Computed values

Compound, Case, Method, Remark, Result
"cation–anion codoped Pca2₁ Hf0.5Zr0.5O2 (Al on 3.12% of cation sites, F on 1.56% of anion sites)", "fully relaxed, one Zr16Hf15AlO63F special quasirandom structure (SQS), single-domain, x_1 along the long axis and x_3 along P, with P referenced to fluorite", HSE06, not checked against measurements, elastic constant C11 336 GPa; elastic constant C22 404 GPa; elastic constant C33 401 GPa; elastic constant C23 131 GPa; elastic constant C13 94 GPa; elastic constant C12 128 GPa
hexagonal wurtzite AlN with a cation-site Mg fraction of 8.33% and an anion-site O fraction of 8.33%, "unstressed single-domain crystal, disorder represented by a single Al44Mg4N44O4 quasirandom cell", HSE06, not checked against measurements, elastic constant C11 379 GPa; elastic constant C12 137 GPa; elastic constant C13 110 GPa; elastic constant C33 345 GPa; elastic constant C44 115 GPa
wurtzite ZnO with 8.33% Be on the cation sublattice, "(0001)-oriented film at +1% biaxial strain, single Zn44Be4O48 special quasirandom structure, monodomain", r2SCAN+rVV10, not checked against measurements, elastic constant C11 217 GPa; elastic constant C12 127 GPa; elastic constant C13 114 GPa; elastic constant C33 215 GPa; elastic constant C44 43 GPa
wurtzite Al0.75Sc0.25N with 8.33% La on the cation sublattice, "(0001)-oriented film at +3% biaxial strain, single Al32Sc12La4N48 special quasirandom structure, monodomain", PBEsol, not checked against measurements, elastic constant C11 232 GPa; elastic constant C12 116 GPa; elastic constant C13 120 GPa; elastic constant C33 154 GPa; elastic constant C44 93 GPa
polar orthorhombic (Pca21) ZrO2, "(011) film at -3% biaxial strain, single domain, axis 1 the long one and 3 along the polarization as counted from fluorite", LDA, not checked against measurements, elastic constant C11 463 GPa; elastic constant C22 441 GPa; elastic constant C33 378 GPa; elastic constant C23 151 GPa; elastic constant C13 160 GPa; elastic constant C12 207 GPa
"magnesium- and titanium-codoped wurtzite AlN, with 8.33% and 8.33% of cation sites occupied, respectively", "(0001)-oriented film at 0% biaxial strain, single Al40Mg4Ti4N48 special quasirandom structure, monodomain", LDA, not checked against measurements, elastic constant C11 358 GPa; elastic constant C12 147 GPa; elastic constant C13 122 GPa; elastic constant C33 296 GPa; elastic constant C44 106 GPa
wurtzite Ga0.75Sc0.25N with 12.5% B on the cation sublattice, "unstressed single-domain crystal, disorder represented by a single Ga30Sc12B6N48 quasirandom cell", r2SCAN+rVV10, not checked against measurements, elastic constant C11 279 GPa; elastic constant C12 138 GPa; elastic constant C13 121 GPa; elastic constant C33 250 GPa; elastic constant C44 86 GPa
"calcium- and silicon-codoped wurtzite AlN, with 8.33% and 8.33% of cation sites occupied, respectively", "(0001)-oriented film at -3% biaxial strain, single Al40Ca4Si4N48 special quasirandom structure, monodomain", PBEsol, not checked against measurements, elastic constant C11 375 GPa; elastic constant C12 163 GPa; elastic constant C13 115 GPa; elastic constant C33 381 GPa; elastic constant C44 80 GPa